GaN with Si3N4 films on its polar faces, N vacancy (charge -1; 3.4 Å into the amorphous Si3N4 from the interface at the Ga face (0001) of GaN; nearest its centre are Si at 1.3 Å, Si at 1.7 Å and Si at 1.8 Å) in a stack
functional: PBEsol on HSE06 geometries
remark: atoms' shifts narrowly missed their lab check; one small model of the interface
defect-induced initial-state N 1s binding-energy shift for one atom 2.8 Å from the defect center (higher-valued of 2 site types at that distance): -0.25 eV
defect-induced N 1s core-level binding-energy shift without final-state effects, for an individual atom 2.9 Å from the defect centre: -0.64 eV
defect-induced N 1s core-level binding-energy shift without final-state effects, for an individual atom 3.1 Å from the defect centre: -0.34 eV
defect-induced Si 2p core-level binding-energy shift without final-state effects, for an individual atom 3.2 Å from the defect centre: -0.33 eV
defect-induced N 1s core-level binding-energy shift without final-state effects, for an individual atom 3.3 Å from the defect centre: -0.73 eV
defect-induced initial-state Si 2p binding-energy shift for one atom 3.5 Å from the defect center (lower-valued of 2 site types at that distance): -0.56 eV

TiN(001)/m-ZrO2(010)/TiN(001) stack with 5.5 extra O atoms per nm², N on O's site (0.7 Å outside the electrode's outer plane; nearest its centre are N at 0.0 Å, N at 1.4 Å and Ti at 2.0 Å) in a stack
functional: PBEsol on r²SCAN geometries
remark: atoms' shifts narrowly missed their lab check; one small model of the interface; includes a wider rearrangement of the stack; atoms move off their sites
defect-induced N 1s core-level binding-energy shift without final-state effects, for an individual atom 3.1 Å from the defect centre: -0.25 eV
defect-induced O 1s core-level binding-energy shift without final-state effects, for an individual atom 3.1 Å from the defect centre: 0.20 eV
defect-induced N 1s core-level binding-energy shift without final-state effects, for an individual atom 3.3 Å from the defect centre: -0.13 eV
defect-induced N 1s core-level binding-energy shift without final-state effects, for an individual atom 3.4 Å from the defect centre: -0.11 eV

Al0.25Ga0.75N/GaN(0001) with the Al0.25Ga0.75N coherently strained to the substrate, interstitial H (charge +1; 2.4 Å into the GaN from the interface at the Ga face (0001) of GaN; nearest its centre are H at 0.0 Å, N at 1.0 Å and Ga at 2.0 Å) in a stack
functional: PBEsol on HSE06 geometries
remark: atoms' shifts narrowly missed their lab check; one small model of the interface; the alloy is an ordered stand-in
defect-induced N 1s core-level binding-energy shift without final-state effects, for an individual atom 1.0 Å from the defect centre: 0.70 eV
defect-induced Ga 2p core-level binding-energy shift without final-state effects, for an individual atom 2.0 Å from the defect centre: 1.19 eV
initial-state ΔBE(Ga 2p) due to the defect (avg. of 3 atoms, 2.4 Å from defect center): 0.36 eV
initial-state ΔBE(N 1s) due to the defect (avg. of 2 atoms, 2.6 Å from defect center): 0.56 eV
defect-induced N 1s core-level binding-energy shift without final-state effects, for an individual atom 2.7 Å from the defect centre: 0.55 eV
initial-state ΔBE(N 1s) due to the defect (avg. of 2 atoms, 3.2 Å from defect center): 0.31 eV